First-principles data

Formula & Space group & Method & Result \\
\hline
ordered Ba2.5Sr0.5Sb2 & #12 & r2SCAN+rVV10 & Vzz at the Sr nucleus 7.11 ×10²¹ V/m²; strontium electric field gradient (EFG) asymmetry parameter 0.55; Sr quadrupolar coupling magnitude 52.4 MHz; max. NQR freq. (Sr) 8.52 MHz \\
CaMg5Cl12 & C2/m & r2SCAN+rVV10 & Vzz at the Ca nucleus 1.05 ×10²¹ V/m²; calcium electric field gradient (EFG) asymmetry parameter 0.01; Ca quadrupolar coupling magnitude 1.03 MHz; max. NQR freq. (Ca) 0.221 MHz \\
Ba4La3YTe8 & #166 & r2SCAN+rVV10 & Vzz at the La nucleus 1.04 ×10²¹ V/m²; lanthanum electric field gradient (EFG) asymmetry parameter 0.22; La quadrupolar coupling magnitude 5.18 MHz; max. NQR freq. (La) 1.10 MHz; Vzz at the Y nucleus -0.14 ×10²¹ V/m²; yttrium electric field gradient (EFG) asymmetry parameter 0.00 \\
TlNb2PS10 & #7 & r2SCAN+rVV10 & Vzz at the Tl nucleus 15.4 ×10²¹ V/m²; thallium electric field gradient (EFG) asymmetry parameter 0.92; Vzz at the P nucleus -2.67 ×10²¹ V/m²; phosphorus electric field gradient (EFG) asymmetry parameter 0.64 \\
Sr2CaSnN & #123 & r2SCAN+rVV10 & Vzz at the Sr nucleus -14.8 ×10²¹ V/m²; strontium electric field gradient (EFG) asymmetry parameter 0.07; Sr quadrupolar coupling magnitude 109 MHz; max. NQR freq. (Sr) 18.1 MHz; Vzz at the Ca nucleus -10.6 ×10²¹ V/m²; calcium electric field gradient (EFG) asymmetry parameter 0.00 \\
NpIr5P2 & #71 & r2SCAN & Vzz at the P nucleus 6.36 ×10²¹ V/m²; phosphorus electric field gradient (EFG) asymmetry parameter 0.19 \\
RbCd(SO4)2 & #147 & r2SCAN & Vzz at the S nucleus -1.87 ×10²¹ V/m²; sulfur electric field gradient (EFG) asymmetry parameter 0.00; S quadrupolar coupling magnitude 3.13 MHz; max. NQR freq. (S) 1.57 MHz \\
YTa2Co9 & #166 & r2SCAN & Vzz at the Y nucleus 4.61 ×10²¹ V/m²; yttrium electric field gradient (EFG) asymmetry parameter 0.00; Vzz at the Ta nucleus 16.5 ×10²¹ V/m²; tantalum electric field gradient (EFG) asymmetry parameter 0.00; Ta quadrupolar coupling magnitude 1263 MHz; max. NQR freq. (Ta) 271 MHz \\
Sr2Ga3Si2 & #12 & r2SCAN & Vzz at the Sr nucleus -1.14 ×10²¹ V/m²; strontium electric field gradient (EFG) asymmetry parameter 0.51; Sr quadrupolar coupling magnitude 8.43 MHz; max. NQR freq. (Sr) 1.37 MHz; Vzz at the Si nucleus 1.51 ×10²¹ V/m²; silicon electric field gradient (EFG) asymmetry parameter 0.08 \\
VSbF5 & #15 & r2SCAN+U & Vzz at the V nucleus 4.82 ×10²¹ V/m²; vanadium electric field gradient (EFG) asymmetry parameter 0.76; V quadrupolar coupling magnitude 6.06 MHz; max. NQR freq. (V) 1.22 MHz; Vzz at the Sb nucleus -23.1 ×10²¹ V/m²; antimony electric field gradient (EFG) asymmetry parameter 0.74 \\
RbNiIO6 & #149 & r2SCAN & Vzz at the Rb nucleus -8.69 ×10²¹ V/m²; rubidium electric field gradient (EFG) asymmetry parameter 0.00; Rb quadrupolar coupling magnitude 28.0 MHz; max. NQR freq. (Rb) 14.0 MHz; Vzz at the Ni nucleus 1.64 ×10²¹ V/m²; nickel electric field gradient (EFG) asymmetry parameter 0.00 \\
SrPd2InGa2 & #164 & r2SCAN & Vzz at the Ga nucleus 4.42 ×10²¹ V/m²; gallium electric field gradient (EFG) asymmetry parameter 0.00; Ga quadrupolar coupling magnitude 18.3 MHz; max. NQR freq. (Ga) 9.14 MHz \\
Sr2Pt7ZnP3 & #119 & r2SCAN & Vzz at the Sr nucleus 1.98 ×10²¹ V/m²; strontium electric field gradient (EFG) asymmetry parameter 0.23; Sr quadrupolar coupling magnitude 14.6 MHz; max. NQR freq. (Sr) 2.42 MHz; Vzz at the Zn nucleus -0.13 ×10²¹ V/m²; zinc electric field gradient (EFG) asymmetry parameter 0.00 \\
Gd5Au2Sb & #140 & r2SCAN & Vzz at the Sb nucleus 2.55 ×10²¹ V/m²; antimony electric field gradient (EFG) asymmetry parameter 0.00; Sb quadrupolar coupling magnitude 33.5 MHz; max. NQR freq. (Sb) 10.0 MHz \\
MgRu2O6 & #162 & r2SCAN & Vzz at the Mg nucleus 0.18 ×10²¹ V/m²; magnesium electric field gradient (EFG) asymmetry parameter 0.00; Mg quadrupolar coupling magnitude 0.864 MHz; max. NQR freq. (Mg) 0.259 MHz; Vzz at the Ru nucleus 1.23 ×10²¹ V/m²; ruthenium electric field gradient (EFG) asymmetry parameter 0.00 \\
VCrInC & P-3m1 & r2SCAN & Vzz at the V nucleus 0.12 ×10²¹ V/m²; vanadium electric field gradient (EFG) asymmetry parameter 0.00; V quadrupolar coupling magnitude 0.148 MHz; max. NQR freq. (V) 0.032 MHz; Vzz at the Cr nucleus 1.64 ×10²¹ V/m²; chromium electric field gradient (EFG) asymmetry parameter 0.00 \\